Simulation summary

* MoSSe, two-dimensional structure: rSCAN calculated band gap 1.61 eV
* BiSi3 (Im-3m), +1% biaxial strain in the (001) plane: r2SCAN (remark: doubtful) average v_F 9.316 10⁵ m/s
* TaNbN2 (P-6): PBE (remark: doubtful) electronic density of states near the Fermi level (within about 0.4 eV) 0.135 states/eV per atom
* hexagonal Y2InGaO6 (P-6m2, #187): AM05 calculated minimum vertical band gap 2.631 eV
* AlB2-type NbB2 (P6/mmm), +0.5% uniaxial strain along [1-100]: SCAN mean atomic volume 9.3 Å³/atom
* cubic BaTi2SnO6 (Fm-3m, #225), in the unit cell of PbTi2SnO6: PBEsol electron effective mass m* 0.58 m_0
* Fe3Co2Ni7 (P-4m2), -2.4% biaxial strain in the (001) plane: PBEsol magnetization M 1.32 μB/atom
* R8 Ge (R-3): LDA (remark: doubtful: it includes the strain energy of another functional's geometry) E − E_lonsdaleite 98.93 meV/atom